r²SCAN+rVV10 predicts that Ce1 Na4 Se8 Y3 in R-3m has a nearest neighbours (Y–Se) of 2.87 Å, a nearest neighbours (Ce–Se) of 2.95 Å and a nearest neighbours (Na–Se) of 2.96 Å.

r2SCAN gives As3 Ni2 Pd4 in Amm2 a width of hyperbolic range of 0.00 eV and a mean interband ε2 from 800 to 2500 nm of 28.

r2SCAN predicts that Ag1 Ir1 Zn2 in P4/mmm has a plasma frequency of 6.52 eV, a rms Fermi velocity of 9.65 ×10⁵ m/s, a resistivity times mean free path of 11.3 ×10⁻¹⁶ Ω m², a lowest plasma frequency of 6.20 eV, a highest plasma frequency of 7.10 eV and a resistivity times mean free path along best axis of 9.68 ×10⁻¹⁶ Ω m².

r²SCAN+rVV10 predicts that NaNpTeSe in R3m has a formation energy of -1.52 eV per atom.

r²SCAN+rVV10 predicts that KLiTlCl3 in P21/m has a nearest neighbours (Li–Cl) of 2.29 Å, a nearest neighbours (Tl–Cl) of 2.91 Å and a nearest neighbours (K–Cl) of 3.07 Å.

r²SCAN+rVV10 predicts that Li2TlI2Br in P-4m2 has a mean Bader basin volume (Li) of 4.0 Å³, a mean Bader basin volume (Tl) of 31.9 Å³, a mean Bader basin volume (I) of 49.7 Å³ and a mean Bader basin volume (Br) of 46.6 Å³.

r2SCAN gives Y4SiS3 in I4/mmm a unscreened plasma energy of free electrons of 4.57 eV, a least unscreened plasma energy over polarisations of 4.04 eV, a lowest plasmon of 17.13 eV, a sunlight absorbed by an opaque piece of 53 %, a daylight through a 10 nm film of 54 % and a width of hyperbolic range of 0.00 eV.

r2SCAN predicts that Hf2 P4 Sc1 Zr1 in P2/m has a bulk modulus of 136 GPa.

r2SCAN predicts that Mg8AgSn2 in C2/m has a nearest neighbours (Mg–Ag) of 2.77 Å and a nearest neighbours (Mg–Sn) of 2.95 Å.

r2SCAN predicts that Al6 Au12 Ba1 in R-3m has a calculated band gap with spin-orbit coupling of 0.00 eV.

r²SCAN+rVV10 shifted to the HSE06 gap gives Cl6 Mg1 Pu1 in C2/m a refractive index at long wavelengths of 1.86, an electronic permittivity of 3.45, a refractive index at 589 nm of 1.92, a birefringence at long wavelengths of 0.102, a birefringence at 589 nm of 0.143 and an onset of direct absorption at 1 per μm of 2.71 eV.

r²SCAN+rVV10 predicts that As6 Ba1 Sr8 in R-3 has a mean Bader basin volume (Ba) of 29.0 Å³, a mean Bader basin volume (Sr) of 21.9 Å³ and a mean Bader basin volume (As) of 48.7 Å³.

r2SCAN predicts that Au1 N1 Nb3 in Cmcm has a states at the Fermi level of 0.61 per eV per atom.

r2SCAN predicts that Mg1 Rh1 Sn1 in F-43m has a plasma frequency of 6.93 eV, a rms Fermi velocity of 8.24 ×10⁵ m/s and a resistivity times mean free path of 8.96 ×10⁻¹⁶ Ω m².

r²SCAN+rVV10 shifted to the HSE06 gap gives C₁₀H₁₄LiN₅O₃ in P-1 an onset of direct absorption at 1 per μm of 5.09 eV, a calculated onset above band gap of 0.04 eV, an onset of direct absorption at 10 per μm of 5.59 eV, a direct absorption at 589 nm of 0.00 per μm and an efficiency of an ideal solar cell 0.5 μm thick by direct absorption of 0.0 %.

r²SCAN+rVV10 gives C₁₄H₁₅N₃OS₂ in P-1 a volume of 9.5 Å³ per atom.

r²SCAN+U predicts that Ac3 Ni2 O9 Sc1 in P-3m1 has a sizes of spin moments (with spin-orbit coupling, Ni) of 1.15 μB and a net spin moment (with spin-orbit coupling) of 2.00 μB per formula unit.

r2SCAN predicts that La5CoPb3 in P63/mcm has a mean Bader charge (La) of 1.29 e, a mean Bader charge (Co) of -1.33 e and a mean Bader charge (Pb) of -1.70 e.

r2SCAN gives ZrFeAl5 in P4/mmm a states at the Fermi level of 0.41 per eV per atom.

r2SCAN gives N1 P1 Ti3 in Cmcm a nearest neighbours (Ti–N) of 2.04 Å and a nearest neighbours (Ti–P) of 2.46 Å.

r²SCAN+U gives Ge1 Lu2 Ni1 O6 in R-3 an energy above hull of 99 meV/atom and a density of 8.84 g/cm³.

r2SCAN predicts that In2 O6 W1 in P2₁2₁2₁ has an electrons per atom (filled shells, O 2p) of 4.9 and a band centre from the valence band top (filled shells, O 2p) of -2.13 eV.

r²SCAN+rVV10 gives Al2 Ba3 P4 in Pnma a shear modulus of 27.3 GPa, a Young's modulus of 68.6 GPa, a Poisson ratio of 0.26, a density of 4.03 g/cm³, a hydrostatic bulk modulus of 47.2 GPa and a universal anisotropy index of 0.06. In experiments on Al2 Ba3 P4 (orthorhombic), the density is 4.042 g/cm³ (200 K, calculated from X-ray cell).

r2SCAN gives iridium monoboride (IrB) in P6₃/mmc a states at the Fermi level per eV per atom of its element (Ir 5d) of 0.20 and a states at the Fermi level per eV per atom of its element (B 2p) of 0.046.